When adsorbed cyclic CH(SiCl<sub>2</sub>)CHCHCHCH on the NiSi(111) surface exposing both Ni and Si is calculated with rev-vdW-DF2, the shortest Si-Ni distance (adsorbate Si, surface Ni) is 2.20 Å, the shortest adsorbate-surface Si-Si bond length is 2.89 Å, the shortest Cl-Si distance (adsorbate Cl, surface Si) is 2.29 Å, the shortest C-Ni distance (adsorbate C, surface Ni) is 2.11 Å, the shortest C-Si distance (adsorbate C, surface Si) is 1.90 Å and the max. Cl-Si bond length (adsorbate) is 2.45 Å. We ran rev-vdW-DF2 on SiH4 adsorbed on Ni-terminated δ-Ni2Si(100) (axes b < a < c) precovered with 1.9 (EtCp) per nm² (1.57 nm² of surface per periodic cell) (remark: it may split as it lands) and found that its shortest Si-Ni distance (adsorbate Si, surface Ni) is 2.26 Å, its shortest H-Ni distance (adsorbate H, surface Ni) is 1.56 Å and its max. Si-H bond length (adsorbate) is 1.77 Å.